{"compound": "rhombohedral LaAlO3", "space_group": "R-3c", "system": "vacancy of La, net spin 4 μB at charge +1 and 3 μB at charge 0", "method": "DD-r2SCAN", "remark": "the spin is unsure; a real capture probably passes through an excited state; the carrier changes its orbital on the way; from an extrapolated curve; such barriers missed their lab check, and real ones can be far lower", "classical hole capture barrier at charge 0 from the configuration coordinate diagram [eV]": 0.04, "activation barrier for capture of a hole at charge 0, Marcus model [eV]": 0.04}
{"compound": "clean Si(001)-2×1", "system": "band of the antisymmetric Si-Cl stretch of Cl bonded to Si (2 modes per cell) at the reacting site after the step SiHCl3(g) → SiCl3* + H* (at the two atoms of one dimer (bare Si and bare Ge)), 2.4 nm² cell", "method": "rev-vdW-DF2", "remark": "the product may have lower forms", "bond length averaged over the stretching bonds [Å]": 2.066}